Simulation summary

DFT-r2SCAN run on Nb (niobium) (Im-3m), Mn_Nb–V_Nb, ground-state configuration along the migration path (remark: the same calculation in PBEsol missed its lab check) finished: lowest principal value of the elastic dipole (positive if it expands the crystal) = -13.8 eV, middle principal value of the elastic dipole (positive if it expands the crystal) = -13.8 eV, highest principal value of the elastic dipole (positive if it expands the crystal) = -11.3 eV
r²SCAN+rVV10 run on amorphous SiCN:H dielectric whose H atomic fraction is 21% (represented by Si46N32C26H28), reaction Si-N + H2O → Si-OH + H-N of one molecule with one Si-N bond, at one 1.79 Å bond picked for a low transition state and for a low product, with the attacked Si bonded to 1 H and 3 N, and the leaving N to 3 Si at angles of 89° and 120° to the bond (remark: the glass is a bond-switching model; this glass's gap and easiest reactions may be those of defects; the highest of 2 saddles) finished: zero-point correction to the transition-state energy (relative to the free gas and the empty glass) = 0.10 eV
DFT-r2SCAN run on 4H-SiC (P63mc), interstitial C, net spin 1 μB at charge -1 and 0 μB at charge -2 finished: mass-weighted displacement ΔQ between the charge states (-1/-2) = 0.98 amu^½ Å, largest displacement of an atom between the charge states (-1/-2) = 0.11 Å
r²SCAN+rVV10 run on t-ZrO2 (100) slab in vacuum (P42/nmc, 7 cation layers), indexed with a = 3.6 Å, b = 3.6 Å, c = 5.2 Å, no adsorbates (remark: not checked against measurements) finished: surface stress along the cell's 5.20 Å edge (positive if tensile) = -1.83 N/m, surface stress perpendicular to the cell's 5.20 Å edge (positive if tensile) = 6.80 N/m, magnitude of the shear surface stress along the cell's 5.20 Å edge = 0.04 N/m
DFT-PBEsol run on OH-terminated α-Al2O3(0001) with 15.3 bridging OH nm⁻², band of the O-H stretch of weakly hydrogen-bonded OH bonded to two Al (the lower in wavenumber of 2 such; one mode per cell) at the reacting site after the step O-H* + MoOCl4 → O-MoOCl3* + HCl, 1.4 nm² surface cell (remark: such values missed their lab check in r2SCAN+rVV10; the product may have lower forms) finished: harmonic wavenumber = 3379 cm-1
rev-vdW-DF2//r²SCAN+rVV10 run on hydroxylated rutile SnO2(110) (4.7 terminal OH nm⁻², 4.7 bridging OH nm⁻²), reaction O-H* + (O)2Sn(NMe2)2* → (O)3Sn(NMe2)* + HNMe2 (later ligand exchange; following O-H* + Sn(NMe2)4 → O-Sn(NMe2)3* + HNMe2 and then O-H* + O-Sn(NMe2)3* → (O)2Sn(NMe2)2* + HNMe2; the grafted Sn is bonded to two O of the surface), 1.29 nm² supercell (remark: r2SCAN+rVV10 missed its lab check on barriers; no saddle was found; sensitive to the slab's thickness; the proton has already passed before the step; the starting fragment isn't quite the equation's) finished: activation barrier = 1.86 eV
r²SCAN on r²SCAN+rVV10 geometries run on bare Mo(110), O atom (in C6H5CoO; bonded to C, and to 2 Mo of the surface) of the adsorbed product of the step CoCp(CO)2 → Co(C5H5)(CO)* + CO*, coverage 0.89 per nm² (remark: the product may have lower forms) finished: Bader charge of O (ground state) = -1.15 e, Bader charge of O (with the core hole, counting its charge) = -0.76 e, adsorbate's gain of Bader electrons with the core hole (which overstates the charge transfer) = 0.82
r²SCAN+rVV10 run on wurtzite Al0.67Sc0.33N(0001) sandwiched between short-circuited Zr-terminated ZrB2(0001) electrodes, 8 cation planes thick, ordered alloy with zigzag chains of the rarer cation, AlB2-type ZrB2 strained to fit the film, abrupt single-domain model, at the interface that the polarization points toward (remark: not checked against measurements) finished: distance from the film's outermost cations to the electrode's first plane = 2.45 Å, buckling of the electrode's first plane = 0.04 Å, Bader charge of the nearer half of the electrode = 3.10 e/nm², mean Bader charge of the film's outermost N = -2.25 e, greatest height of the film's N beyond its outermost cations = -0.46 Å
r²SCAN+rVV10 run on t-ZrO2:Gd (P42/nmc) with 6.25% Gd on the cation sublattice and 1.56% charge-compensating V_O on the O sublattice, cell and ions relaxed to zero stress, single Zr30Gd2O63 SQS cell finished: effective coordination number of Gd = 7.8, mean bond length of Gd = 2.343 Å, effective coordination number of Zr = 6.8, mean bond length of Zr = 2.158 Å, effective coordination number of O = 3.4, mean bond length of O = 2.168 Å
r²SCAN+rVV10 run on W(110) (clean surface), bis(ethylbenzene)molybdenum adsorbed on a full inhibitor layer of trimethoxy(propyl)silane (bound by Si(nPr)(OMe)3 → SiC5H13O2* + CH2O* + ½ H2; 2.0 per nm²), less one molecule per cell,, surface cell area 1.48 nm² (remark: not checked against measurements; the reference layer relaxed to a lower form) finished: molecular adsorption energy (negative if bound) = -1.76 eV
r²SCAN+rVV10 run on otherwise H-covered Si(001) with a (2×1) reconstruction, reaction SiH2I2(g) → SiH2I* + I* (dissociative adsorption) at the two atoms of one dimer (bare Si and bare Si), 2.36 nm² supercell finished: zero-point correction to the adsorption energy before reaction = 0.01 eV, zero-point correction to the reaction energy (from the separated reactants to the product) = 0.03 eV
transition-state theory on HSE06-D3(BJ)//r²SCAN+rVV10 with a ωB97M-V cluster correction run on β-Si3N4(0001) with 6.0 OH and 6.0 NH per nm², etch step (*N)2(*NH)Si(OH) + HF(g) → (*N)2SiF(OH)···*NH2 (HF adding across the Si-N back bond (to *NH)), 1.50 nm² cell (remark: r2SCAN+rVV10 missed its lab check on barriers; the surface is metastable, as it has a lower form) finished: log10 of the rate of crossing the barrier in s⁻¹ (from the gas at 1 Torr, per free site, 25 °C) = -10.1, log10 of the rate of crossing the barrier in s⁻¹ (from the gas at 1 Torr, per free site, 250 °C) = -4.8, log10 of the rate of crossing the barrier in s⁻¹ (from the gas at 1 Torr, per free site, 600 °C) = -1.9, log10 of the rate constant of crossing the barrier in s⁻¹ (from the adsorbed state, 25 °C) = -7.8, log10 of the rate constant of crossing the barrier in s⁻¹ (from the adsorbed state, 250 °C) = 0.8, log10 of the rate constant of crossing the barrier in s⁻¹ (from the adsorbed state, 600 °C) = 5.4